First-principles data

[HSE03] Cs2PtCl2Br2 (space group No. 25), Se substitutional on Br, 1 in 8: theoretical energy gap between occupied and unoccupied states = 1.108 eV, net spin magnetization integrated over the cell = 1 Bohr magnetons, largest on-site spin moment = 0.410 Bohr magnetons
[N12] La2CoNiN (space group P4/mmm), neutral Ni vacancy, 30-atom cell: electronic density of states near the Fermi level (within about 0.4 eV) = 0.723 states/eV per atom
[HISS] hexagonal InGaO3 (space group No. 194), Al substitutional on In, 1 in 8: theoretical largest spacing between adjacent energy levels near the Fermi level = 4.340 eV, theoretical energy gap between occupied and unoccupied states = 4.340 eV [measured: undoped InGaO3 (β-Ga2O3 type, C2/m): band gap = 3.3 eV (approximate)]
[HSE06] Sc3AsS2(10-10) slab (space group No. 164), 12.9 Å film: electronic density of states near the Fermi level (within about 0.2 eV) = 0.322 states/eV per atom
[r²SCAN+D3(BJ)] laitakarite (Bi4Se2S), neutral Se on the Bi site (6-fold site), 28-atom cell: electronic density of states near the Fermi level (within about 0.4 eV) = 0.178 states/eV per atom
[r2SCAN] FeRh4Si2(10-11) slab (space group No. 166), 10.4 Å film: surface energy σ = 2.15 J/m^2
[HSE06] Si3C(11-20) slab (space group No. 187), 8.5 Å film: theoretical minimum direct energy gap = 0.764 eV
[r²SCAN+SOC] La2Cu4AlSn3 (space group No. 21), Zn substitutional on Sn (4-fold site), 1 in 9: electronic density of states near the Fermi level (within about 0.4 eV) = 0.393 states/eV per atom
[TASK] β-NaFeO2-type magnesium silicon nitride: theoretical largest spacing between adjacent energy levels near the Fermi level = 5.972 eV, theoretical energy gap between occupied and unoccupied states = 5.972 eV [measured: band gap = 5.6 eV (X-ray emission and absorption)]
[rev-vdW-DF2] SrCaPd2CuGe3 (space group No. 1): theoretical band gap Eg = 0.00 eV
[HSE06] CuAgZnSiS4 (space group No. 7): ΔE_mix vs. Pmn21 Cu2ZnSiS4 and Pmn21 Ag2ZnSiS4 = 7.844 meV atom⁻¹
[GAM] Fe3Pt2Ni(100) slab (space group No. 12), 12.8 Å film: electronic density of states near the Fermi level (within about 0.2 eV) = 0.795 states/eV per atom, spin polarization P close to the Fermi level = -65.71 %, largest on-site spin moment = 3.065 Bohr magnetons
[HSE06] Ge (space group P-3m1), Rh substituting for Ge, 1 in 36 (remark: doubtful: the k-mesh, or the interpolation on it, may be too coarse): net spin magnetization integrated over the cell = 1 Bohr magnetons, largest on-site spin moment = 0.034 Bohr magnetons
[r2SCAN] Sn4Si4C5Ge3 (space group No. 1), neutral Si on the C site (site 3 of 5), 32-atom cell, from the pure elements (remark: doubtful: it includes the strain energy of another functional's geometry): formation energy = -0.47 eV
[PBEsol] RhCo(10-10) slab (space group No. 164), 9.0 Å film: nearest-neighbor distance averaged over all atoms = 2.467 Å, slab thickness d between the centres of the outermost atoms = 8.201 Å, shortest interatomic distance d_min = 2.383 Å
[PBEsol] ZrNb2Ti3Ge2Si (space group No. 38): electronic density of states near the Fermi level (within about 0.4 eV) = 0.554 states/eV per atom, ΔE_mix vs. P-62m Zr3Ti3Ge2Si and P-62m Nb3Ti3Ge2Si = -11.38 meV atom⁻¹
[PET-OMat-S (machine-learned potential)] Cs2InCrI6 (space group No. 225) (remark: not the ground state): cell volume per atom = 44.9 A^3/atom
[PBEsol] LaAuZnAs2(11-20) slab (space group No. 156), 8.6 Å film: surface energy σ = 0.73 J/m^2
[HSE12s] InSn3Te4 (space group P4/mmm): electronic density of states near the Fermi level (within about 0.4 eV) = 0.213 states/eV per atom
[LDA] Na3CrH6 (space group No. 148), Mn substitutional on Cr, 1 in 7 (remark: doubtful: it includes the strain energy of another functional's geometry): substitution energy E_sub = 0.09 eV
[HSEsol] CaGe2As2 (space group No. 166): electronic density of states near the Fermi level (within about 0.2 eV) = 0.036 states/eV per atom
[r2SCAN] Bi2S3O12 (space group No. 15), Ti substitutional on Bi, 1 in 4 (remark: doubtful: the result may have an error that comes from the set-up or the analysis): ⟨d⟩ from the doped site to its 9 NNs = 2.372 Å
[rVV10] Ca2SCl2 (space group R-3m): VRH shear modulus G = 14.94 GPa, Young's modulus (Voigt–Reuss–Hill average) = 37.90 GPa, C11 = 70.09 GPa, C12 = 18.93 GPa, C13 = 13.97 GPa, C33 = 31.26 GPa
[rVV10] In5Ga3Se5S3 (space group No. 156), Hg substitutional on Ga (site 2 of 3), 16.7% Hg (remark: doubtful): net spin magnetization integrated over the cell = 0.144 Bohr magnetons, largest on-site spin moment = 0.066 Bohr magnetons